Compound  Symmetry  Method  Result
orthorhombic AcC2Co  Amm2  r2SCAN  net spin moment 0.00 μ_B/atom
Pd4AgS  C2/c  r2SCAN  interband contribution to ε2 at 3 eV 12; interband contribution to ε2 at 5 eV 6.1
Ba4GdPd3O12  C2/m  r2SCAN  Drude plasma frequency 0.67 eV; Fermi-surface rms average of vF 0.85 ×10⁵ m/s; electrical resistivity times electron MFP 101 ×10⁻¹⁶ Ω m²; ωp,min 0.53 eV; max. plasma freq. 0.81 eV; ρ × λ (best axis) 69.7 ×10⁻¹⁶ Ω m²
BaSr2PbS4  Imma  r2SCAN+rVV10  energy separation ΔE to the next valence band 0.17 eV
Fr2NiBr5  I4mm  r2SCAN+U+rVV10  electron effective mass m* 2.60 m_0
triclinic C24H24Cl6Cu2N4O8  P-1  HSE06  calculated smallest direct gap 3.82 eV
orthorhombic CaIrMgSn  Cmc21  r2SCAN  average net Bader charge per Ca atom 1.37 e; average net Bader charge per Mg atom 1.48 e; average net Bader charge per Ir atom -2.32 e; average net Bader charge per Sn atom -0.52 e
tetragonal Al3FeMn2  P4/mmm  r2SCAN  mean atomic volume 13.3 Å3/atom